When YPt6Ga (space group P4/mmm) is calculated with r²SCAN, the N(EF) with SOC is 0.71 per eV per atom.
We ran r²SCAN on CN7Ti8 (space group Fm-3m) and found that its interband imaginary permittivity ε″ at 0.5 eV is 69, its interband imaginary permittivity ε″ at 0.75 eV is 21, its interband imaginary permittivity ε″ at 1 eV is 8.5, its interband imaginary permittivity ε″ at 1.25 eV is 4.8, its interband imaginary permittivity ε″ at 1.5 eV is 2.7 and its interband imaginary permittivity ε″ at 2 eV is 2.0.
When Fe3Ni4Pt4 (space group Immm) is calculated with r²SCAN, the saturation magnetic polarisation Js is 1.15 T and the degree of spin polarisation at the Fermi energy is -61 %.
When Ge2HfSc (space group Amm2) is calculated with r²SCAN, the Ge 4p PDOS per atom integrated over occupied states is 3.0 and the centre of gravity of the occupied Ge 4p states with respect to the Fermi energy is -3.45 eV.